Computed values

hexagonal NiSn intermetallic (space group P6/mmm) was studied in hybrid DFT (HSE06), where its softest optical mode frequency at q = 0 (negative if unstable) equals 84.62 cm-1.
Within DFT (r2SCAN), monoclinic Cs2WO2S2 (space group C2/c) (remark: without LO-TO splitting) is found to have a highest optical phonon frequency at Γ of 903 cm-1.